| crystal | space group | system | theory | dNN(Re) in the bulk [Å] | Löwdin partial charge of Re in bulk material [e] |
|---|---|---|---|---|---|
| Rh | Fm-3m | Re on Rh's site at the 1/2⟨110⟩ edge dislocation, Burgers vector 1/2⟨110⟩, line along ⟨112⟩, glide plane (111), one defect per 9.3 Å of line | GGA-PBEsol | 2.65 | 0.27 |